[rev-vdW-DF2] octafluorocyclobutane adsorbed on bare cubic TaN(100), distorted, coverage 0.65 per nm², reacted: split into C4F6 (on Ta) and 2 × F (on Ta), 2 C-F bonds opened (remark: the thin slab distorts; the surface is metastable, as it has a lower form): shortest bond from adsorbate F to surface Ta = 1.93 Å
[rev-vdW-DF2] WF6 on clean Ta(110), coverage 0.81 × 10¹⁴ cm⁻², molecular state (remark: at best metastable, as a reacted form is lower in r2SCAN+rVV10): shortest bond from adsorbate F to surface Ta = 2.12 Å
[vdW-DF2] HF adsorbed on bare TaC(100), coverage 0.78 per nm², intact (remark: at best metastable, as a reacted form is lower in r2SCAN+rVV10): shortest bond from adsorbate F to surface Ta = 2.62 Å